Simulation summary

With RPBE//rev-vdW-DF2, we obtain for the reaction SiCl2I* → SiClI* + Cl* on Si-terminated tetragonal WSi2(112) (remark: not checked against measurements) a ΔE_rxn (species adsorbed separately) of -0.29 eV.

With optB88-vdW//rev-vdW-DF2, we obtain for the elementary step Ru(C2H5)* + * → Ru(C2H4)* + H* on Ru(0001) (remark: this method puts whole depositions too far uphill) a ΔE_rxn (species adsorbed separately) of -0.19 eV.

Calculations on the etch step Cl2(g) → 2 Cl (each on 1 Ti) (Cl2 breaking its Cl-Cl bond) on bare (100) facet of TiN (1.16 nm² supercell) with r2SCAN+rVV10 (remark: not checked against measurements) yield a reaction energy referenced to the separated reactants of -5.49 eV.

With r2SCAN on r2SCAN+rVV10 geometries, we obtain for the reaction Zr-O + H2 → Zr-H + H-O of one molecule with one Zr-O bond in glassy ZrO2 (lowest value found among bonds of this type) (remark: the same calculation in r2SCAN+rVV10 missed its lab check on reaction energies; a learned potential made the glass; the search is unsure in glasses with a metal; the attacked bond doesn't fully break; includes a lasting rearrangement of the glass) an energy of reaction from the separated gas molecule and glass, negative when energetically favored of 0.52 eV.

With optB88-vdW//rev-vdW-DF2, we obtain for dissociation of adsorbed CH3CH2C into CH3CHC* and H* on Al-terminated Al3Ti(110) (remark: not checked against measurements) a ΔE_rxn (species adsorbed separately) of 0.29 eV.

With ωB97M-V//r2SCAN+rVV10, we obtain for the etch step (*Si)3SiH + F2(g) → (*Si)2SiHF + *SiF (F2 breaking the Si-Si back bond) on Si(111):H with one H per top Si (1.15 nm² supercell) (remark: not checked against measurements) a reaction energy referenced to the separated reactants of -6.68 eV.

Calculations on the reaction Si-CH3 + H2 → Si-H + CH4 of one molecule with one Si-CH3 bond in amorphous porous organosilicate (SiCOH) with a 2:3 molar ratio of methyl groups to silicon (Si27C18O45H54 structural model) (attack on Si bonded to 3 O and 1 C, cleaving one 1.83 Å bond to C that carries 3 H and 1 Si, at 110°, 110° and 111° to that bond, site chosen for low product energy) with PBE0-D3(BJ) on r2SCAN+rVV10 geometries (remark: the same calculation in r2SCAN+rVV10 missed its lab check on reaction energies; the glass is a bond-switching model) yield an overall reaction energy from the separated molecule and glass to the reacted glass and gaseous by-product (negative if exothermic) of -0.12 eV.

Calculations on the reaction Cl* + H* → HCl(g) (recombinative desorption) at two neighbouring rebonded atoms at a step's foot (Ge-Cl and Ge-H) on otherwise Cl-covered Si(001)-2×1 with rebonded SB steps (4.73 nm² cell) with r2SCAN+rVV10 (remark: not checked against measurements; a state with two lone dangling bonds may have a lower, spin-polarized form) yield a net reaction energy to the desorbed, separated products of 2.31 eV, a ΔE(ads. products), pre-desorption reaction energy of 1.88 eV and a desorption energy of the gaseous product of 0.43 eV.